crystal & symmetry & system & functional & remark & result \\
\hline
Zr(NEtMe)4 adsorbed on amorphous Al2O3 with 7.2 OH per nm² & - & coverage 0.45 per nm², reacted: ZrC12H33N4 (with H from the surface, on O) & RPBE-D3//r2SCAN+rVV10 & not checked against measurements; one small patch, and a learned potential made the glass; the surface is metastable, as it has a lower form; other products may be lower & energy change on reactive adsorption of the gas-phase molecule (negative if exothermic) -2.50 eV \\
aqueous ligand substitution [Ga(H$_{2}$O)$_{6}$]³⁺ + C$_{2}$H$_{7}$NO → [Ga(C$_{2}$H$_{7}$NO)(H$_{2}$O)$_{4}$]³⁺ + 2 H$_{2}$O & - & ligand, in any protonation state: ethanolamine & ωB97M-V/SMD//B3LYP-D4 with no outer waters & this method missed its lab check; the method's mean absolute error on like measurements is 8.1 log units & log10 of the stability constant at 25 °C 9.8; ΔG° of reaction at 25 °C -56.2 kJ/mol \\
CH$_{3}$C(C)C(C)CH* → CH$_{2}$C(C)C(C)CH* + H* on Ru(10$\bar{1}$1) & - & - & r2SCAN+rVV10//rev-vdW-DF2 & not checked against measurements & reaction energy for separately adsorbed reactants and products -0.32 eV \\
(101)-oriented alpha-cristobalite SiO$_{2}$ with 4.9 Q3 Si-OH surface sites per nm² & - & band of the O-H stretch of weakly hydrogen-bonded OH bonded to Si (2 modes per cell) at the reacting site before the step O-H* + SiMe2(NMe2)2 → O-SiMe(NMe2)2* + CH4, simulation cell of 1.6 nm² & r2SCAN+rVV10 & such values missed their lab check in r2SCAN+rVV10; rough for a hydrogen-bonded group & ν$_{anh}$ (Morse estimate) 3499 1/cm \\
bixbyite In$_{2}$O$_{3}$ & No. 206 & K-on-In substitution (KIn), indium site of S$_{6}$ point symmetry, defect with charge -2 e & PBEsol & rough, as an atom is too loosely held to be harmonic & on-site IFC of K (softest axis) 3.2 eV/Å²; middle eigenvalue of the on-site force-constant matrix of K 8.7 eV/Å²; on-site spring constant k$_{max}$ of potassium in the direction of greatest stiffness 8.7 eV/Å² \\
skutterudite LaOs$_{4}$As$_{12}$ & - & crystal structure from r2SCAN & PBEsol + Boltzmann transport with a constant mean free path & not checked against measurements & three-axis average of the transverse orbital MR at a field-mean free path product of 100 T nm 1.9 %; three-axis average of the transverse orbital MR at a field-mean free path product of 1000 T nm 39 %; three-axis-averaged longitudinal orbital magnetoresistance at Bλ = 100 T·nm 0.81 %; three-axis-averaged longitudinal orbital magnetoresistance at Bλ = 1000 T·nm 11 % \\
reaction Al(CH3CH(CH2)CH3)3Cl* + Ti(N(CH3)2)2Cl* → Ti(CH3CH(CH2)CH3)(N(CH3)2)2Cl* + Al(CH3CH(CH2)CH3)2Cl* on Al-terminated γ-TiAl(110) & - & - & r2SCAN+rVV10//rev-vdW-DF2 & this method puts whole depositions too far uphill; the slab's lower magnetic state isn't used & reaction energy for separately adsorbed reactants and products -0.16 eV \\
amorphous InGaZnO$_{4}$ bearing 6.9 OH groups per square nanometer & - & N atom (in H8NSi3; bonded to 3 Si) of reacted trisilylamine (split into H8NSi3 (on O) and H (on Ga)), surface concentration Γ = 0.86 nm⁻² & r2SCAN ΔSCF on r2SCAN+rVV10 geometries & its lab check passed, but had no case like this; one small patch, and a learned potential made the glass; the surface is metastable, as it has a lower form; other products may be lower & N 1s BE (vs. E$_{vac}$ of the adsorbate-free surface, one-point calibration to experiment) 402.65 eV \\
gaseous Ru(O2CH)2 & - & name: bis(formato)ruthenium & binary-encounter-Bethe (BEB) theory on Hartree-Fock orbitals with an ωB97M-V threshold & not checked against measurements; Hartree-Fock's electronic state may differ from DFT's & electron-impact TICS at 10 eV 0.0536 Å²; electron-impact TICS at 12 eV 0.168 Å²; electron-impact TICS at 15 eV 0.991 Å²; electron-impact TICS at 20 eV 3.17 Å²; electron-impact TICS at 30 eV 7.25 Å²; electron-impact TICS at 50 eV 11.3 Å² \\
single Sn atom on suspended single-layer 1H-MoSe$_{2}$ with one V_Se in the top face & - & transition-state structure for through-plane migration across the sheet & r2SCAN+rVV10 & - & structural deformation energy of the sheet 7.09 eV \\
H-covered Si0.5Ge0.5(001)-2×1, strained to the lattice of Si (−2.0%) & - & reaction Ge2H6(g) + H* → GeH3* + GeH4(g) (exchange with a surface group; the molecule's Ge atom gives one of its own H atoms to the leaving group, and takes the surface's) at a surface Si atom, 2.36 nm² cell & r2SCAN+rVV10 & one random arrangement of the alloy & ZPE correction to the activation barrier, relative to the adsorbed state -0.08 eV; zero-point energy correction to the transition-state energy relative to the separated reactants -0.05 eV; ΔZPE_ads before reaction 0.03 eV; ZPE correction to the reaction energy, separated reactants → separated products -0.02 eV \\
non-crystalline Ga-Zn oxide of metal composition Ga:Zn = 5:1 & - & Ga atom (bonded to 5 O; 3.85 Å from the defect) at interstitial H (charge +1; as a hydroxyl; nearest metals Ga at 2.4 Å, Ga at 2.6 Å, Ga at 2.6 Å, Ga at 2.8 Å and Ga at 3.4 Å) & LAK on r2SCAN geometries & such values missed their lab check; a learned potential made the glass; includes a lasting rearrangement of the glass & ⁷¹Ga quadrupole coupling constant (C_Q) 26.1 MHz \\